2H-CuYO₂; r²SCANh (remark: without LO-TO splitting); top optical phonon 741 cm-1
RuInCa₂O₆ (C2/m, #12); r2SCAN (remark: without LO-TO splitting); top optical phonon 755 cm-1